{"formula": "bare (001) surface of C54-TiSi2", "case": "surface Ti atom (bonded to 8 Si, and to Cl and W of the adsorbate; level with the adsorbate-free surface's top heavy atom; one of 2 alike) beside intact adsorbed WCl5, θ = 0.64 nm⁻²", "xc": "PBEsol ΔSCF on r²SCAN+rVV10 geometries", "remark": "its lab check passed, but had no case like this; the thin slab distorts; the surface is metastable, as it has a lower form; at best metastable, as a reacted form is lower", "Ti 2p3/2 CLS relative to the substrate component [eV]": 0.62}
{"formula": "bare TiN(100)", "case": "surface Ti atom (bonded to 5 N and H, and to C of the adsorbate; 0.1 Å below the adsorbate-free surface's top heavy atom) beside the adsorbed product of the step AlMe2* → AlMe* + Me* (earlier: AlMe3 monomer dissociates at its bond to Me), coverage 0.86 per nm²", "xc": "PBEsol ΔSCF on r²SCAN+rVV10 geometries", "remark": "its lab check passed, but had no case like this; the program warned about the relaxation's electronic state; the product may have lower forms", "Ti 2p3/2 CLS relative to the substrate component [eV]": 0.16}
{"formula": "bare, unpassivated (101) surface of the anatase polymorph of TiO2", "case": "surface Ti atom (bonded to 5 O, and to I of the adsorbate; 0.8 Å below the adsorbate-free surface's top heavy atom; one of 2 alike) beside intact adsorbed SiH2I2, θ = 0.86 nm⁻²", "xc": "HSE06 ΔSCF on r²SCAN+rVV10 geometries", "remark": "its lab check passed, but had no case like this; at best metastable, as a reacted form is lower; less sure for a transition metal in a compound", "Ti 2p3/2 CLS relative to the substrate component [eV]": -0.21}
{"formula": "pristine W(110)", "case": "Ti atom (in C4H12N2Ti; bonded to 2 N, and to 3 W of the surface) of the adsorbed product of the step Ti(NMe2)3* → Ti(NMe2)2* + NMe2* (earlier: Ti(NMe2)4 dissociates at its bond to NMe2), θ = 0.88 nm⁻²", "xc": "r²SCAN ΔSCF on r²SCAN+rVV10 geometries", "remark": "not checked against measurements; the product may have lower forms; less sure for a transition metal in a compound", "core-level Ti 2p3/2 binding-energy shift (relative to Ti bonded to 4 N in gaseous Ti(NMe2)4, after adding the adsorbate-free surface's work function) [eV]": -1.61, "initial-state part of the Ti 2p3/2 shift (relative to Ti bonded to 4 N in gaseous Ti(NMe2)4, after adding the adsorbate-free surface's work function) [eV]": 1.35, "final-state (screening) part of the Ti 2p3/2 shift (relative to Ti bonded to 4 N in gaseous Ti(NMe2)4, after adding the adsorbate-free surface's work function) [eV]": -2.96}
{"formula": "(-111)-oriented monoclinic HfO2 after surface hydroxylation (2.3 × 10¹⁴ terminal and 2.3 × 10¹⁴ bridging OH groups/cm²)", "case": "Ti atom (bonded to 4 O, and to O of the surface) of intact adsorbed Ti(OMe)4, θ = 0.76 nm⁻²", "xc": "PBEsol ΔSCF on r²SCAN+rVV10 geometries", "remark": "not checked against measurements; a bond of the surface opens; less sure, as electrons probably drifted into a level that the hole pulls down; less sure for a transition metal in a compound", "core-level Ti 2p3/2 binding-energy shift (relative to Ti bonded to 4 O in gaseous Ti(OMe)4) [eV]": 0.52}
{"formula": "pristine Cu(100)", "case": "Ti atom (in C6H18N3Ti; bonded to 3 N, and to 3 Cu of the surface) of the adsorbed product of the step Ti(NMe2)4 → Ti(NMe2)3* + NMe2*, θ = 0.99 nm⁻²", "xc": "r²SCAN ΔSCF on r²SCAN+rVV10 geometries", "remark": "not checked against measurements; the product may have lower forms; less sure for a transition metal in a compound", "core-level Ti 2p3/2 binding-energy shift (relative to Ti bonded to 4 N in gaseous Ti(NMe2)4, after adding the adsorbate-free surface's work function) [eV]": -0.84, "initial-state part of the Ti 2p3/2 shift (relative to Ti bonded to 4 N in gaseous Ti(NMe2)4, after adding the adsorbate-free surface's work function) [eV]": 2.01, "final-state (screening) part of the Ti 2p3/2 shift (relative to Ti bonded to 4 N in gaseous Ti(NMe2)4, after adding the adsorbate-free surface's work function) [eV]": -2.85}
{"formula": "fluorinated wurtzite ZnO(10-10), with 11.9 F per nm²", "case": "Ti atom (in Cl3Ti; bonded to 3 Cl, and to O and F of the surface) of reacted TiCl4 (split into Cl3Ti (on F, O and Zn) and Cl (on Zn)), coverage 0.75 per nm²", "xc": "HSE06 ΔSCF on r²SCAN+rVV10 geometries", "remark": "not checked against measurements; the surface is metastable, as it has a lower form; other products may be lower; less sure, as electrons probably drifted into a level that the hole pulls down; less sure for a transition metal in a compound", "XPS chemical shift of Ti 2p3/2 vs. Ti bonded to 4 Cl in TiCl4(g) [eV]": 0.30}